First-principles data

Within SevenNet-l3i5+D3(BJ) (machine-learned potential), AuSb3O6 (P2/m) is found to have a lowest Γ-point phonon frequency excluding acoustic modes (imaginary reported as negative) of -92.33 cm-1.